Computed values

RPBE predicts that the Σ9 (552)/(-1-12)[1-10] asymmetric tilt grain boundary in bcc Ta (remark: the same calculation in r2SCAN missed its lab check; may depend on the cell's size) has a grain boundary energy of 1.229 J m⁻².

PBEsol predicts that (112̄6)[11̄00] symmetric tilt grain boundary in hcp Hf (remark: the same calculation in r2SCAN missed its lab check; a lower structure may exist) has a grain boundary energy of 0.810 J m⁻².